| Formula | Case | Method | Remark | out-of-plane polar cation–anion displacement in cation layer 2 [Å] | out-of-plane polar cation–anion displacement in cation layer 3 [Å] | out-of-plane polar cation–anion displacement in cation layer 4 [Å] | out-of-plane polar cation–anion displacement in cation layer 5 [Å] | out-of-plane polar cation–anion displacement in cation layer 6 [Å] | out-of-plane polar cation–anion displacement in cation layer 7 [Å] |
|---|---|---|---|---|---|---|---|---|---|
| ferroelectric o-phase (Pca21) Hf0.5Zr0.5O2 (001) layer between two grounded O-terminated RuO2 (100) contacts | 8 cation planes thick, ordered alloy, rutile RuO2 strained to fit the film, abrupt single-domain model, polarization counted from cubic fluorite, with 1/2 H added for each outermost cation at its top interface, polarized away from the top interface, planes counted from the interface that the polarization points away from | r2SCAN+rVV10 | not checked against measurements | 0.19 | 0.23 | 0.23 | 0.23 | 0.23 | 0.22 |
| ferroelectric o-phase (Pca21) Hf0.5Zr0.5O2 (001) layer between two grounded Ti-terminated TiN (111) contacts | 8 cation planes thick, ordered alloy, rock-salt TiN strained to fit the film, abrupt single-domain model, polarization counted from cubic fluorite, with Sc in place of all the outermost cations and 1/2 O removed for each outermost cation at its top interface, polarized toward the top interface, planes counted from the interface that the polarization points away from | r2SCAN+rVV10 | not checked against measurements; the film became distorted at an interface | 0.25 | 0.26 | 0.26 | 0.26 | 0.26 | 0.25 |
| a shorted capacitor of polar (Pca21) Hf0.5Zr0.5O2 (001) between Mo(110) electrodes | 8 cation planes thick, ordered alloy, bcc Mo strained to fit the film, abrupt single-domain model, polarization counted from cubic fluorite, with Sc in place of all the outermost cations and 1/2 O removed for each outermost cation at its top interface, polarized toward the top interface, planes counted from the interface that the polarization points away from | r2SCAN+rVV10 | not checked against measurements; the film became distorted at an interface | 0.24 | 0.25 | 0.26 | 0.26 | 0.25 | 0.24 |
| slab of Pca2_1 Hf0.5Zr0.5O2(001) in contact on both sides with the Si face of short-circuited CoSi2(001) electrodes | 8 cation planes thick, ordered alloy, fluorite-type CoSi2 strained to fit the film, abrupt single-domain model, polarization counted from cubic fluorite, with 1/2 O removed and 1/2 N added for each outermost cation at its top interface, polarized toward the top interface, planes counted from the interface that the polarization points away from | r2SCAN+rVV10 | not checked against measurements; the electrode is strained by up to 5.1% | 0.30 | 0.31 | 0.31 | 0.31 | 0.31 | 0.31 |